Q: What does B2GP-PLYP-D3(BJ)//ωB97X-D3(BJ) give for the gas-phase ion-pair formation e⁻ + SiMe2Cl → SiMe2⁺ + Cl⁻ + e⁻ (remark: not checked against measurements)?
A: The thermodynamic threshold (T = 0 K) is 7.94 eV.

Q: What does RPA@PBEsol//r2SCAN+rVV10 give for SiCl4 adsorbed on a freestanding MoS2 monolayer with one S vacancy per 16 top-layer S sites (associative (non-dissociative) adsorption at 0.72 nm⁻²) (remark: not checked against measurements)?
A: The adsorption energy E_ads (negative = exothermic) is -0.37 eV.

Q: What does PBE0-D3(BJ)//ωB97X-D3(BJ) give for the gas-phase reaction Hf(CH3O)3Cp + cyclo[NHSiH2NHSiH2] → Hf(NHSiH2NHSiH2(cyclo[CHCHCHCHCH]))(CH3O)3 (second reactant: a molecular model of a silazane ring of two Si; surface modeled: silicon nitride) (remark: not checked against measurements; another of the model's groups binds in the highest saddle, which may lie too low; a structure keeps a stray imaginary mode)?
A: The Δ‡H at 298 K (singlet PES, referenced to separated reactants) is 47.9 kJ mol⁻¹.

Q: What does DFT (LDA) give for HfO2 in the polar orthorhombic Pca2_1 structure with Ce replacing 6.25% of the cations, the dopants filling adjacent (001) cation planes of the polar phase in turn (no applied stress or strain, modeled with a Hf30Ce2O64 cell) (remark: not checked against measurements)?
A: The polycrystalline bulk modulus in the Hill approximation is 234 GPa and the VRH shear modulus is 114 GPa.

Task: estimate the scalar-relativistic Hartree-Fock result for an isolated pair of neutral Kr and W atoms (lowest electronic state found, head-on collision, by centre-of-mass energy) (remark: not checked against measurements; lacks spin-orbit coupling, which matters here).
Answer: distance of closest approach at 1 eV 2.588 Å, distance of closest approach at 3 eV 2.198 Å, distance of closest approach at 10 eV 1.841 Å, distance of closest approach at 30 eV 1.524 Å and distance of closest approach at 100 eV 1.204 Å

Task: estimate the DFT (LDA) result for polar orthorhombic (space group No. 29) Hf0.5Zr0.5O2 co-substituted with Al (6.25% of cation sites) and Gd (6.25% of cation sites) plus compensating O-site vacancies (3.12% of O sites) (relaxed lattice parameters and positions (zero stress), one Hf14Zr14Al2Gd2O62 SQS, no configurational averaging) (remark: not checked against measurements; 4f levels left out).
Answer: calculated bandgap energy (counting any defect levels) 3.5 eV

Q: What does CCSD(T)//ωB97X-D3(BJ) give for the reaction PbCl2(g) → PbCl(g) + Cl(g) (remark: not checked against measurements)?
A: The D_0 is 3.36 eV.

Task: estimate the LAK on r2SCAN geometries result for a Ga atom (bonded to 4 O; 3.86 Å from the defect) at interstitial H (charge +1; as a hydroxyl; nearest metals In at 2.8 Å, In at 2.8 Å, Ga at 2.8 Å, In at 2.9 Å and Ga at 2.9 Å) in InGaZnO4 in a low-density amorphous state at 4.75 g/cm³ (remark: such values missed their lab check; a learned potential made the glass; the sign means little, as η is near 1).
Answer: C_Q (e²qQ/h) of ⁷¹Ga 16.6 MHz

Task: estimate the B2GP-PLYP-D3(BJ)//ωB97X-D3(BJ) result for the gas-phase dissociative electron attachment e⁻ + B(allyl)Cl2 → BCl2 + allyl⁻ (remark: not checked against measurements).
Answer: thermodynamic threshold (T = 0 K) 3.30 eV

Task: estimate the B2GP-PLYP-D3(BJ)//ωB97X-D3(BJ) result for gaseous Mo(N2) (name: (dinitrogen)molybdenum).
Answer: quintet electronic energy relative to the septet 0.70 eV

Task: estimate the r2SCAN+rVV10 result for hexagonal wurtzite Al0.67Sc0.33N with a cation-site Ca fraction of 8.33% and an anion-site O fraction of 8.33% (0 GPa, Al28Sc16Ca4N44O4 quasirandom supercell, single configuration, one polar domain) (remark: not checked against measurements).
Answer: e33 2.39 C m⁻², e31 -0.72 C m⁻², e15 -0.32 C m⁻² and effective piezoelectric stress coefficient e31,f of a clamped film -2.28 C m⁻²

Q: What does ωB97M-V//ωB97X-D3(BJ) give for the gas-phase dissociative ionization e⁻ + NMe2Pr → (CH3)2NCHCH2CH3⁺ + H + 2 e⁻ (parent molecule: N,N-dimethylpropylamine)?
A: The thermodynamic threshold (T = 0 K) is 8.89 eV.

Q: What does dielectric-dependent range-separated hybrid r2SCAN give for the oxygen adatom defect on an unsupported 2H-WS2 monolayer with 4% in-plane biaxial tensile strain?
A: The q at EF = E_VBM + Eg/2 is 0.00 e and the sole stable charge state is 0.00 e.

Task: estimate the rev-vdW-DF2//r2SCAN+rVV10 result for HNEtMe adsorbed on Si(100)-(2×1), with one H on each dimer atom (coverage 0.85 per nm², intact) (remark: not checked against measurements).
Answer: adsorption energy E_ads (negative = exothermic) -0.32 eV

Q: What does ωB97M-V/SMD//B3LYP-D4 give for H3PO4 attack on a Ga(OH)2(H2O)-AsH2 cluster representing GaAs with Ga–As bond rupture in aqueous medium (6 extra explicit H2O, [etchant] = 1 M, incoming ligand coordinates to the metal first) (remark: this method missed its lab check; in ωB97M-V/SMD it lies below a neighboring minimum, so is no barrier from that side; the vibrations don't confirm a saddle; includes the metal's uptake of water; the metal may hold too few waters)?
A: The Gibbs free energy of TS3 (Ga-As bond cleavage) relative to the separated reactants at 25 °C is -22.1 kJ mol⁻¹.

Q: What does optB88-vdW//r2SCAN+rVV10 give for the reaction Ru(tmm)(CO)3 → Ru(tmm)(CO)3* (between the inhibitors; Ru(tmm)(CO)3 = tricarbonyl(trimethylenemethane)ruthenium) at a full inhibitor layer of ethanol (bound by EtOH → C2H5O* + ½ H2; 5.9 per nm²), less one molecule per cell, on bare (110) face of molybdenum (simulation cell cross-section 1.54 nm²) (remark: not checked against measurements; the inhibitors move aside, over an unknown barrier; the reference layer relaxed to a lower form)?
A: The reaction energy from the separated reactants to the adsorbed products is -3.19 eV.